[ωB97M-V/SMD//B3LYP-D4] reaction of HF with GeH(GeH3)2–SiH3 (model compound for SiGe) that cleaves the Ge–Si linkage in aqueous solution, adduct-free direct pathway, 1 M etchant, 3 added explicit waters (remark: this method missed its lab check): ΔG_RC relative to isolated reactants (T = 25 °C) = 27.7 kJ/mol, activation free energy with respect to the isolated reactants at 25 °C (Ge–Si scission with Ge–F formation and H transfer) = 198.5 kJ/mol, G(product complex) − G(separated reactants) at 25 °C = 19.2 kJ/mol
[PBE0-D3(BJ) on r²SCAN+rVV10 geometries] phosphosilicate glass (P/Si molar ratio 0.125, simulated as Si32P4O74), reaction P=O + HF → P(F)-OH of one molecule with one P=O bond, at an individual P=O group chosen for a low-lying transition state, bond distance 1.45 Å, target P bearing 4 O, the group's O linked to 1 P (remark: barely checked against measurements; the glass is a bond-switching model; other bonds change too; probably about 0.2 eV too low, to judge by coupled cluster on molecules; the highest of 2 saddles): ΔE‡ (relative to the separated gas molecule and glass) = 0.17 eV, energy barrier relative to the most stable pre-reaction complex at the bond = 0.64 eV
[ωB97M-V/C-PCM//B3LYP-D4] aqueous cleavage of the Si-F bond of Si(OSiH3)3-F (a cluster model of fluorinated SiO2) by OH⁻, 1 M etchant, 3 more waters treated explicitly, associative channel (remark: this method missed its lab check; no saddle was found, so a constrained structure stands in for it): Gibbs free energy of the first transition state (Si-O bond formation) relative to the separated reactants at 25 °C = 48.2 kJ/mol
[rev-vdW-DF2] the reaction cyclo[CH(SiCl)CHCHCHCH]* → (Cp)* + SiCl* on Si-terminated C54-TiSi2(111): r(Si···C) of the scissile bond in the transition structure = 3.06 Å, ν_imag of the transition state (magnitude, slab frozen) = 46 cm⁻¹, transition-state net Bader charge of the adsorbate = -0.78 e, ZPE(TS) − ZPE(reactant state) = -0.03 eV
[r²SCAN] amorphous In-Ga-Zn oxide (In:Ga:Zn = 5:1:6), O vacancy holding two H (charge +1; as two H on metals; the missing O was bonded to 2 In and 1 Ga; nearest metals Ga at 1.7 Å, In at 2.1 Å, Zn at 3.1 Å, In at 3.3 Å and Zn at 3.3 Å) (remark: not checked against measurements; a learned potential made the glass; the structure isn't a minimum in HSE06; this form is never the stable one in HSE06): overall ESR hyperfine broadening from In, Ga and H nuclei (standard deviation σ) = 18.0 mT, second-moment width √M_2 of the full In, Ga and H ESR hyperfine envelope omitting the nucleus with the largest share of M_2 = 8.5 mT, spin PR (fraction of the ~160-atom supercell) = 0.036
[PBE0-D3(BJ)//ωB97X-D3(BJ)] H⁺ fragment ion production via e⁻ + SbHBr → SbBr + H⁺ + 2e⁻ in the gas phase (remark: not checked against measurements): thermochemical threshold at 0 K = 16.08 eV
[transition-state theory on optB88-vdW//r²SCAN+rVV10] bare Pt(111), HfCl4 adsorbed on a full inhibitor layer of acetylacetone (enol) (bound by Hacac → C5H7O2* + ½ H2; 2.4 per nm²), less one molecule per cell,, 1.67 nm² cell, gas at 10 Pa (remark: not checked against measurements; with estimated vibrations): base-10 logarithm of the equilibrium fractional coverage of the intact adsorbate at 250 °C, without reactions = 0.0
[PBE0-D3(BJ)//ωB97X-D3(BJ)] the gas-phase ion-pair formation e⁻ + SbOBr3 → SbBr3⁺ + O⁻ + e⁻ (remark: not checked against measurements): thermochemical threshold at 0 K = 10.48 eV
[r²SCAN-D4//ωB97X-D3(BJ)] gas-phase dissociative ionization e⁻ + NiCl2(py) → NiCl(py)⁺ + Cl + 2 e⁻, py: pyridine (remark: not checked against measurements): thermochemical threshold at 0 K = 10.75 eV
[rev-vdW-DF2] step in which adsorbed CHNC and adsorbed O react to give adsorbed CNC and adsorbed OH on Co(0001) (remark: this method missed its lab check): activation energy relative to the separately adsorbed reactants = 1.25 eV
[RPBE//r²SCAN+rVV10] alpha-cristobalite SiO2(101) initially bearing 4.9 × 10¹⁴ F/cm², with one O replaced by 2 F at each of 1.2 × 10¹⁴ sites/cm², reaction O(surface) + 2 HF(g) → 2 F(surface) + H2O(g), in-plane supercell area: 1.63 nm2 (remark: not checked against measurements): average reaction energy from zero to this coverage = -0.67 eV, average reaction energy from 0.6 per nm² to this coverage = -0.71 eV
[harmonic transition-state theory on RPBE//rev-vdW-DF2] CH3N(a) → CH3(a) + N(a) on the Si-terminated (10-12) face of TaSi2 (remark: the surface itself rearranges): log10 of the forward rate constant in s⁻¹ at 200 °C = -4.1, log10 of the forward rate constant in s⁻¹ at 300 °C = -0.9, log10 of the forward rate constant in s⁻¹ at 400 °C = 1.3, log10 of the reverse rate constant in s⁻¹ at 300 °C, per site at unit coverages = -4.1
[r²SCAN+rVV10] TiO2 in its anatase form, coherently strained (101) film, biaxial ε_∥ = +1%, C2/m symmetry (remark: not checked against measurements): average Ti bond length = 1.950 Å, minimum first-shell bond length R_min of Ti = 1.922 Å, effective coordination number (ECN) of titanium = 6, max. Ti displacement from ideal site = 0.02 Å, max. O displacement from ideal site = 0.02 Å
[RPA+rSE@PBEsol//r²SCAN+rVV10] TiCl4 adsorption on fluorinated bixbyite In2O3(111), bridging F coverage 3.4 nm⁻², molecularly adsorbed at 0.56 per nm² (remark: not checked against measurements; a bond of the surface opens): adsorption energy, defined as E(adsorbate/surface) − E(surface) − E(free adsorbate) = -2.23 eV
[r²SCAN ΔSCF on r²SCAN+rVV10 geometries] a-Si3N4 with 4.3 NH2/nm² and 4.3 NH/nm², surface Si atom (bonded to 4 N; 2.6 Å below the surface's top heavy atom; one of 12 alike) (remark: its lab check passed, but had no case like this; one small patch, and a learned potential made the glass; the surface is metastable, as it has a lower form): Si 2p3/2 binding energy (referenced to the vacuum level, calibrated to one measured line) = 105.38 eV, binding energy offset of the silicon 2p3/2 photoemission peak from the substrate's own peak = 0.15 eV, Si 2p3/2 XPS shift due to initial-state effects, measured from the substrate's own peak = 0.05 eV, screening component of the substrate-referenced silicon 2p3/2 binding-energy shift = 0.10 eV
[RPBE//rev-vdW-DF2] dissociation of adsorbed SiH3CH3 into adsorbed CH3 and SiH3 on the Si-terminated (112) surface of tetragonal MoSi2 (remark: the surface itself rearranges): saddle-point energy with respect to the gaseous reactant = 1.62 eV
[GGA-PBEsol] wurtzite-type AlN with boron on 8.33% of the cation sites, segregated to every second (0001) plane, Al44B4N48 cell at its equilibrium lattice parameters: v_L along c at constant D = 11.00 km s⁻¹
[LAK on r²SCAN geometries] a-Ga2O3, O atom (bonded to 3 Ga; 3.54 Å from the defect) at interstitial H (charge +1; as a hydroxyl; nearest metals Ga at 2.3 Å, Ga at 2.3 Å, Ga at 2.8 Å, Ga at 2.8 Å and Ga at 3.2 Å) (remark: such values missed their lab check; a learned potential made the glass): electric quadrupole coupling constant C_Q of the O-17 nucleus = 6.05 MHz
[PBE0-D4//rev-vdW-DF2] solid Co(C8H12)(C9H7) (C8H12 has SMILES CC1=C(C)C(C)=C1C, C9H7 has SMILES c1cc[c-]2cccc2c1), crystal type: molecular, space group: P21, formula units per primitive cell: 2 (remark: the same calculation in rev-vdW-DF2 missed its lab check on differences between like compounds; melting and decomposition are ignored; this method overstates metal-organics' vapor pressures, on average over tenfold; a very soft mode may overstate the entropy and pressure): log10 of the 25 °C saturation vapor pressure in Pa = 1.1, log10 of the 75 °C saturation vapor pressure in Pa = 3.3, log10 of the 125 °C saturation vapor pressure in Pa = 5.0, subl. temp. (VP = 1 mmHg) = 319 K
[B2GP-PLYP-D3(BJ)//ωB97X-D3(BJ)] gaseous V(SiH3)Cl3⁺, triplet, rearranged, cation of: trichloro(silyl)vanadium (remark: the singlet is spin-contaminated, so the true gap is probably about twice this): singlet energy relative to the triplet (without ZPE) = 0.34 eV
[CCSD(T)//ωB97X-D3(BJ)] gas-phase dissociation HfMeF3 → HfF3 + CH3 (remark: not checked against measurements): 0 K bond dissociation energy = 3.41 eV
[ωB97M-V//ωB97X-D3(BJ)] the gas-phase dissociation ZnHI⁻ → ZnI + H⁻ (remark: not checked against measurements): reaction energy for dissociation at 0 K = 3.00 eV
[B2GP-PLYP-D3(BJ)//ωB97X-D3(BJ)] gaseous InMe3(PMe3), name: trimethyl(trimethylphosphine)indium (remark: not checked against measurements; the ion is at best metastable; a dipole-bound anion wouldn't show in this basis): EA_ad (anion is a loosely bound fragment complex) = -0.38 eV
[RPBE//r²SCAN+rVV10] otherwise H-covered 4H-SiC(000-1), reaction SiHCl3(g) → SiHCl2* + Cl* (dissociative adsorption) at two neighbouring top atoms (bare C and bare C), 0.98 nm² cell (remark: not checked against measurements): adsorption energy prior to reaction, negative for binding = 0.22 eV, reaction energy ΔE, separated reactants → product = -1.57 eV
[transition-state theory on CCSD(T)//PBE0-D3(BJ)] the gas-phase reaction LaEt3 → LaHEt2 + C2H4 (remark: not checked against measurements; the saddle lies below the separated products): base-10 logarithm of the high-pressure limiting rate constant (in s⁻¹) at 200 °C = 4.3, base-10 logarithm of the high-pressure limiting rate constant (in s⁻¹) at 300 °C = 5.9, base-10 logarithm of the high-pressure limiting rate constant (in s⁻¹) at 400 °C = 7.1
[r²SCAN+rVV10] 1,2,4-triazole adsorbed on bare θ-TaN(0001), ending in Ta, molecularly adsorbed at 1.12 per nm² (remark: the surface is metastable, as it has a lower form): net atoms-in-molecules (Bader) charge on the adsorbate = -1.70 e, ΔΦ_ads = -1.14 eV
[r²SCAN+rVV10 with spin–orbit coupling] substrate-free 1L-InSe with one adsorbed Hf atom (remark: the same atoms are lower as another defect; such values missed their lab check): (+/0) donor level above the valence band = 0.51 eV, (+/0) donor level below the conduction band = 1.54 eV, Fermi-level position of the +1/0 charge-state transition, with the vacuum level as zero = -5.73 eV
[B3LYP-D4/C-PCM] first transition state in the aqueous cleavage of the Ti-N bond of Ti(OH)3-NH2 (a cluster model of the oxidised surface of a nitride of Ti) by HF with H3O⁺, 3 further explicit waters, etchant at 1 mol/L, its parts already together, a path on which the metal first binds the new group; at this point: Ti-F forms and 2 H transfers: Ti–N distance to the leaving group = 2.174 Å, absolute value of the imaginary frequency = 262 cm⁻¹, r(Ti–F, forming) = 2.486 Å, forming bond–leaving group bond angle = 77 °
[transition-state theory on rev-vdW-DF2//r²SCAN+rVV10] Si(100)-(2×1), with one OH and one H on each dimer, and every OH on the same side of the row, reaction Si-H* + SiMe3(NMe2) → Si-SiMe3* + HNMe2 (SiMe3(NMe2) = (dimethylamino)trimethylsilane), 1.18 nm² cell, gas at 10 Pa (remark: this method missed its lab check on sticking probabilities; with estimated vibrations): log₁₀ of the net reaction rate per surface site (s⁻¹) at 150 °C, side reactions ignored = -12.0, log₁₀ of the net reaction rate per surface site (s⁻¹) at 250 °C, side reactions ignored = -10.2, log₁₀ of the net reaction rate per surface site (s⁻¹) at 350 °C, side reactions ignored = -8.9, log₁₀ of the net reaction rate per surface site (s⁻¹) at 450 °C, side reactions ignored = -8.0
[GGA-PBEsol] rock-salt ZrN (space group Fm-3m), F incorporated on the N sublattice (remark: not checked against measurements): triply degenerate eigenvalue of the elastic dipole tensor (> 0 for dilatation of the crystal) = 6.2 eV
[optB88-vdW//r²SCAN+rVV10] a-WO3 with 4.1 OH/nm² (W native oxide model), tetrakis(dimethylamido)hafnium adsorbed on a full inhibitor layer of (dimethylamino)trimethylsilane (bound by SiMe3(NMe2) + H* → SiC3H9* + C2H7N; 2.7 per nm²), 1.46 nm² periodic slab model (remark: not checked against measurements; one patch of a glass that a learned potential made): energy of molecular adsorption, with negative values meaning bound = -0.92 eV
[rev-vdW-DF2] surface reaction Al(CH3)2Cl* + TiF4* → Al(CH3)2ClF* + TiF3* on the Al-terminated γ-TiAl(110) surface (remark: a much lower path may exist): r(Ti···F) of the scissile bond in the transition structure = 2.27 Å, Al-F bond length in the transition state (forming bond) = 2.02 Å, ν_imag of the transition state (magnitude, slab frozen) = 58 cm⁻¹, transition-state net Bader charge of the adsorbate = -1.50 e, ZPE(TS) − ZPE(reactant state) = 0.00 eV